Computed values

We ran r²SCAN+rVV10 on free-standing monolayer 1T-ZrSe2 (remark: such values missed their lab check) and found that its energy of the top of the valence band, referenced to the vacuum level is -5.99 eV. We ran HSE06+D3(BJ)//r²SCAN+rVV10 on bare InP(110) (remark: a thin slab's edges, which may be those of its other face) and found that its valence band maximum relative to the vacuum level is -5.60 eV and its conduction band minimum relative to the vacuum level is -3.91 eV. We ran dielectric-dependent range-separated hybrid r²SCAN on free-standing monolayer MoS2 (2H) under 4% biaxial tension (remark: such values missed their lab check) and found that its energy of the top of the valence band, referenced to the vacuum level is -6.36 eV. We ran r²SCAN+rVV10+SOC on free-standing monolayer 1T-HfSe2 (remark: such values missed their lab check) and found that its energy of the top of the valence band, referenced to the vacuum level is -5.71 eV. When free-standing monolayer TiS3 is calculated with dielectric-dependent range-separated hybrid r²SCAN (remark: such values missed their lab check), the energy of the top of the valence band, referenced to the vacuum level is -6.03 eV. We ran r²SCAN+rVV10 on fluorinated bixbyite Y2O3(111), with 9.3 F per nm² (remark: one of several forms of this termination; this level lies at the slab's back; a thin slab's edges, which may be those of its other face) and found that its vacuum-aligned VBM energy is -5.61 eV and its conduction band edge energy on the absolute vacuum scale is -2.03 eV. When free-standing monolayer 1T-SnSe2 is calculated with dielectric-dependent range-separated hybrid r²SCAN (remark: such values missed their lab check), the energy of the top of the valence band, referenced to the vacuum level is -7.05 eV. When bare tetragonal SrTiO3(001), SrO-ended is calculated with HSE06//r²SCAN+rVV10 (remark: the real surface's reconstruction is left out; a thin slab's edges, which may be those of its other face), the vacuum-aligned VBM energy is -4.76 eV and the conduction band edge energy on the absolute vacuum scale is -1.23 eV. We ran r²SCAN+rVV10 on free-standing monolayer phosphorene (remark: such values missed their lab check) and found that its energy of the top of the valence band, referenced to the vacuum level is -5.20 eV. When free-standing monolayer GeSe (puckered) is calculated with r²SCAN+rVV10 (remark: such values missed their lab check), the energy of the top of the valence band, referenced to the vacuum level is -4.99 eV. When chlorinated monoclinic HfO2(-111), with 2.3 terminal Cl and 6.9 bridging Cl per nm² is calculated with HSE06//r²SCAN+rVV10 (remark: a thin slab's edges, which may be those of its other face), the vacuum-aligned VBM energy is -8.44 eV and the conduction band edge energy on the absolute vacuum scale is -4.04 eV. When Si(111), with one CH3 on each top Si atom is calculated with r²SCAN+rVV10 (remark: a thin slab's edges, which may be those of its other face), the vacuum-aligned VBM energy is -3.96 eV and the conduction band edge energy on the absolute vacuum scale is -2.73 eV.